Computed values

Crystal & Space group & Case & Functional & Result \\
\hline
NaInS$_{2}$ & I-42d, #122 & - & DFT-HSE06 & calculated E$_{g}$ (direct) 3.02 eV \\
NaNdFeWO$_{6}$ & P2$_{1}$, #4 & - & r²SCAN+U & volumetric mass density 6.89 g/cm³; energy relative to competing phases -14 meV/atom \\
dimorphite (As$_{4}$S$_{3}$) & - & - & TASK & calculated bandgap 2.68 eV \\
Ta4SeS & P4mm & (001) surface & r²SCAN+rVV10 & surface energy 0.31 J/m2 \\